Calculated properties

## Ge(100)-(2×1), with one OH and one H on each dimer, and every OH on the same side of the row, band of the Ge-O stretch of OH bonded to Ge (3 modes per cell) at the reacting site before the step O-H* + SiMe3(NMe2) → O-SiMe3* + HNMe2, 1.3 nm² cell
DFT-PBEsol results
harmonic wavenumber (intensity-weighted mean): 633 cm-1

## interstitial H in amorphous In-Ga-Zn oxide (In:Ga:Zn = 1:2:1), 171-atom sample no. 2
r2SCAN + transition-state theory results
remark: a learned potential made the glass; the activation energy is too high, to judge by measurements
activation energy of the defect's diffusivity (charge +1, 100 to 400 °C): 1.36 eV
log10 of the diffusivity's Arrhenius prefactor in cm²/s (charge +1, 100 to 400 °C): -1.6

## N₂OSi₂ (Cmc2₁, #36), boron at the oxygen position (BO)
DFT-r2SCAN results
remark: the spin is unsure
local moment on the B atom (charge -1, in its PAW sphere): 0.63 μB
local moment on the B atom (charge -2, in its PAW sphere): 0.31 μB

## rhombohedral Sb₂Te₃, titanium at the antimony position (TiSb)
DD-RSH-CAM results
remark: a further charge may be stable; this method missed its lab check
only stable charge: 0.00 e

## Si(100)-(2×1):H (one H on each dimer atom) after adsorbing 2.5 HF per nm², 1.18 nm² cell
r2SCAN+rVV10 results
remark: a rebuilt layer, which a real surface needn't reach; from a provisional projection
mean H-Si ICOHP (added H bonded to 1 Si): -5.99 eV
mean H-Si bond order ICOBI (added H bonded to 1 Si): 0.94

## wurtzite GaN with Mg on 12.5% of the cation sites and Mo on 4.17% of the cation sites, stress-free, one quasi-random Ga40Mg6Mo2N48 cell, single domain
DFT-PBEsol results
remark: the same calculation in r2SCAN+rVV10 missed its lab check
piezoelectric constant d33: 4.3 pm/V
piezoelectric constant d31: -2.0 pm/V
piezoelectric constant d15: -3.2 pm/V
piezoelectric constant d33,f of a clamped film (along c): 3.14 pm/V

## single Pt adatom on a 3% biaxially compressed Pt(111) surface
r2SCAN+rVV10 results
remark: the program warned about an electronic state
distance to the nearest Pt atom (at its lowest site): 2.55 Å
height above the clean surface's outermost atom (at its lowest site): 1.95 Å
Bader charge (at its lowest site): 0.00 e
magnitude of its Hirshfeld spin moment (at its lowest site): 0.00 μB
energy in the hcp hollow less that in the fcc hollow: 0.198 eV

## amorphous Si3N4 with 4.3 NH2 and 4.3 NH per nm², reaction [C2H3O2]* + Hf(NMe2)4 → NMe2* + [C2H3O2]Hf(NMe2)3 (Hf(NMe2)4 = tetrakis(dimethylamido)hafnium) at a full inhibitor layer of acetic acid (bound by AcOH + NH2* → C2H3O2* + NH3; 4.3 per nm²), less one molecule per cell,, 1.16 nm² cell
optB88-vdW//r2SCAN+rVV10 results
remark: not checked against measurements; from a constrained structure, not a true saddle; its edge-sharing tetrahedra may be unusually reactive; one patch of a glass that a learned potential made; the slab has a lower form
transition-state energy (relative to the separated reactants): 0.10 eV
activation barrier (from the adsorbed state): 1.39 eV